Calculated properties

| compound | case | method | remark | NQCC C_Q for Ga-71 [MHz] |
|---|---|---|---|---|
| a-In-Ga-O (cation ratio In:Ga = 1:5) | Ga atom (bonded to 4 O at 1.83 to 1.95 Å), quenched structure 3, no defects | r²SCAN with semicore states | such values missed their lab check; a learned potential made the glass; the sign means little, as η is near 1 | 28.4 |
| amorphous In-Ga oxide (In:Ga = 1:2) | Ga atom (bonded to 4 O; 3.34 Å from the defect) at an O vacancy (charge 0; the missing O was bonded to 2 In and 1 Ga; nearest metals Ga at 1.4 Å, In at 2.1 Å, In at 2.5 Å, Ga at 2.9 Å and Ga at 3.3 Å) | HSE06 on r²SCAN geometries | such values missed their lab check; a learned potential made the glass | 23.5 |
| Ga2O3 in the amorphous phase | Ga atom (bonded to 6 O at 1.87 to 2.22 Å), quenched structure 8, no defects | r²SCAN with semicore states | such values missed their lab check; a learned potential made the glass | 9.9 |
| a-Ga-Zn-O (cation ratio Ga:Zn = 5:1) | Ga atom (bonded to 4 O; 3.16 Å from the defect) at an O vacancy (charge 0; the missing O was bonded to 2 Ga and 1 Zn; nearest metals Ga at 1.6 Å, Ga at 1.6 Å, Zn at 2.3 Å, Ga at 2.9 Å and Ga at 3.2 Å) | HSE06 on r²SCAN geometries | such values missed their lab check; a learned potential made the glass | -11.5 |